DFT results

DFT-r2SCAN predicts that LuTi2Al4 (space group I4/mmm) has a volume of 18 Å3/atom.
DFT-r2SCAN gives Ga3AlP2Sb2 (space group P3m1) (on the lattice of Ga3AlAs2Sb2) a lowest zone-center optical phonon frequency (negative if imaginary) of 42.73 cm^-1.